Calculated properties

| compound | space group | theory | result |
|---|---|---|---|
| Fe3GaSn2 | P6/mmm | r2SCAN meta-GGA | elastic stiffness C11 205 GPa; elastic stiffness C12 81.4 GPa; elastic stiffness C13 39.7 GPa; elastic stiffness C33 228 GPa; elastic stiffness C44 50.4 GPa |
| ScHfZn$_{2}$ | P4/mmm | r2SCAN meta-GGA | magnitude of the spin contribution to the scandium magnetic moment in the presence of SOC 0.17 μ_B; magnitude of the spin contribution to the hafnium magnetic moment in the presence of SOC 0.15 μ_B |
| FrK(ClO$_{4}$)$_{2}$ | R-3m | HSE06 hybrid DFT | theoretical smallest valence-to-conduction band separation at the same k-point 7.68 eV; theoretical energy gap including spin-orbit interaction 7.67 eV; theoretical smallest same-k valence-to-conduction gap with SOC 7.67 eV |
| Ti$_{4}$AlCN$_{2}$ | P6$_{3}$/mmc | r2SCAN meta-GGA | formation energy per atom -1.40 eV per atom |